Computed values

Q: What does r²SCAN+U give for Fe3O4 (space group #74)?
A: The saturation magnetisation μ_0M_s is 0.62 T.
Measurements on Fe3O4 (spinel, Fd-3m) find a saturation magnetisation of 0.6 T (298 K).

Q: What does r2SCAN meta-GGA give for MnPt6Cu (space group #225)?
A: The saturation magnetisation μ_0M_s is 0.00 T and the unsigned degree of spin polarisation at E_F is 0.00 %.

Q: What does r2SCAN meta-GGA give for NiAl7W12O48 (space group #1) (remark: the magnetic order is undecided)?
A: The saturation magnetisation μ_0M_s is 0.03 T and the energetic preference for ferromagnetism over the lowest-lying alternative ordering is 0.0 meV per magnetic atom.

Q: What does r2SCAN meta-GGA give for CuSi26C27 (space group #216)?
A: The saturation magnetisation μ_0M_s is 0.00 T.